Calculated properties

When the reaction cyclo[CH(SiH2)CHCHCHCH]* → (Cp)* + SiH2* on Co/Si-terminated CoSi(100) is calculated with rev-vdW-DF2, the length of the breaking Si-C bond in the transition state is 2.56 Å, the modulus of the imaginary harmonic frequency of the transition structure on a rigid slab is 173 cm-1, the net charge on the adsorbate at the saddle point (Bader partitioning) is -0.37 e and the zero-point energy contribution to the forward activation barrier is -0.06 eV.
When dissociation of adsorbed cyclo[CH(SiI)CHCHCHCH] into adsorbed Cp and adsorbed SiI on Si-terminated C54-TiSi2(111) is calculated with rev-vdW-DF2, the length of the breaking Si-C bond in the transition state is 3.06 Å, the modulus of the imaginary harmonic frequency of the transition structure on a rigid slab is 28 cm-1, the net charge on the adsorbate at the saddle point (Bader partitioning) is -0.75 e and the zero-point energy contribution to the forward activation barrier is -0.03 eV.
We ran rev-vdW-DF2 on the cyclo[CH(SiCl2)CHCHCHCH](a) → Cp(a) + SiCl2(a) step on a NiSi2(111) slab with Si termination (remark: a much lower path may exist) and found that its length of the breaking Si-C bond in the transition state is 2.33 Å, its modulus of the imaginary harmonic frequency of the transition structure on a rigid slab is 145 cm-1, its net charge on the adsorbate at the saddle point (Bader partitioning) is -0.47 e and its zero-point energy contribution to the forward activation barrier is -0.06 eV.
We ran rev-vdW-DF2 on the reaction cyclo[CH(SiCl)CHCHCHCH]* → (Cp)* + SiCl* on Co/Si-terminated CoSi2(110) and found that its length of the breaking Si-C bond in the transition state is 2.66 Å, its modulus of the imaginary harmonic frequency of the transition structure on a rigid slab is 119 cm-1, its net charge on the adsorbate at the saddle point (Bader partitioning) is -0.49 e and its zero-point energy contribution to the forward activation barrier is -0.05 eV.
We ran rev-vdW-DF2 on the reaction cyclo[CH(SiCl3)CHCHCHCH]* → (Cp)* + SiCl3* on Ni/Si-terminated NiSi(111) and found that its length of the breaking Si-C bond in the transition state is 2.25 Å, its modulus of the imaginary harmonic frequency of the transition structure on a rigid slab is 192 cm-1, its net charge on the adsorbate at the saddle point (Bader partitioning) is -2.28 e and its zero-point energy contribution to the forward activation barrier is -0.06 eV.